Computed values

* an extra Cu atom in amorphous Ni50Ta50, relaxed from the largest voids, mean over sites: r2SCAN (remark: a learned potential made the glass) Bader charge of Cu (at rest) -0.57 e, Bader volume of Cu (at rest) 13.1 Å³, magnetic moment of Cu (at rest) 0.0 μB, distance from Cu to its nearest atom (at rest) 2.38 Å
* an extra Cu atom in amorphous HfAl2O5, charge +2, mean over cells' lowest sites: r2SCAN (remark: a learned potential made the glass) Bader charge of Cu 1.13 e, net spin moment 1 μB
* TiC (titanium carbide) (space group Fm-3m), Cu interstitial migration: r2SCAN Bader charge of Cu (at the transition state) 0.12 e, magnetic moment of Cu (at the transition state) 0.0 μB, relaxation volume (at the transition state) 18.4 Å³, shortest Cu-C distance (at the transition state) 1.80 Å, shortest Cu-Ti distance (at the transition state) 2.05 Å
* substitutional Cu on the Nb site in amorphous NbN, mean over sites: r2SCAN (remark: a learned potential made the glass) Bader charge of Cu 0.30 e, Bader volume of Cu 12.4 Å³, magnetic moment of Cu 0.0 μB, distance from Cu to its nearest atom 2.01 Å
* Cu interstitial in a-MgAl₂O₄, charge +1, mean over cells: r2SCAN (remark: a learned potential made the glass) Bader charge of Cu (at the transition state of migration) 0.59 e, net spin moment (at the transition state of migration) 0 μB, distance from Cu to its nearest atom (at the transition state of migration) 1.85 Å, strain energy of the glass (at the transition state of migration) 2.30 eV
* Cu on Ta's site in amorphous Ta40W35Si25, mean over sites: r2SCAN (remark: a learned potential made the glass) Bader charge of Cu -0.29 e, Bader volume of Cu 12.9 Å³, magnetic moment of Cu 0.0 μB, distance from Cu to its nearest atom 2.37 Å
* Al (aluminum) (space group Fm-3m), copper replacing aluminum at the intrinsic stacking fault on the (111) plane: r²SCAN (VASP) Bader charge of Cu (on the site nearest the fault plane) -0.8 e, shortest Cu-Al distance (on the site nearest the fault plane) 2.724 Å, displacement of Cu off its site (on the site nearest the fault plane) 0.08 Å, Bader charge of Cu (far from the fault) -0.8 e, shortest Cu-Al distance (far from the fault) 2.780 Å, displacement of Cu off its site (far from the fault) 0.00 Å
* one Cu adatom on unsupported graphene with one missing C atom, under 4% biaxial tension, where it lands: r²SCAN+rVV10 Bader charge of Cu 0.67 e, Hirshfeld moment of Cu 0.83 μB, net spin moment 3 μB, shortest Cu-C distance 1.85 Å